Calculated properties

Within r2SCAN, rock salt ZnO with Na on 8.33% of the cation sites and Al on 8.33% of the cation sites (stress-free, one quasi-random Zn40Na4Al4O48 cell) (remark: not checked against measurements) is found to have a unit-cell parameter a of 4.263 Å.

polar Pca2₁ HfO₂ with cation-site fractions of 3.12% Y and 3.12% V (stress-free, one quasi-random Hf30YVO64 cell) was studied in HSE06 (remark: not checked against measurements), where its unit-cell parameter a equals 5.277 Å, its unit-cell parameter b equals 5.035 Å and its c-axis lattice constant equals 5.069 Å.